DFT results

C₉H₇N₅ (#2), pressure: 1.5 GPa
functional: r2SCAN+D3(BJ)
remark: doubtful
harmonic average of the effective mass of holes over crystal directions: 3.289 m_e

ordered AlP₀.₇₅As₀.₂₅ (#160)
functional: GFN1-xTB (tight binding)
GH: 35.52 GPa
Young's modulus E in the Hill approximation: 90.96 GPa
elastic tensor component C11: 124.5 GPa
elastic tensor component C12: 45.53 GPa
elastic tensor component C13: 37.09 GPa
elastic tensor component C33: 132.6 GPa

gallium niobate (#12), +0.75% uniaxial deformation along [100]
functional: PBEsol
effective mass of electrons: 1.77 m_e

ordered Sn₀.₅Ge₀.₅S₂ (#112), same cell size and shape as SnGeSe₄
functional: r2SCAN
elastic tensor component C33: 32.00 GPa
elastic tensor component C44: 14.50 GPa
ν (Hill average): 0.205
longitudinal acoustic velocity (polycrystalline average): 3.058 km/s
transverse sound velocity vt of the polycrystalline aggregate: 1.863 km/s
Debye temperature from elastic constants: 198.2 K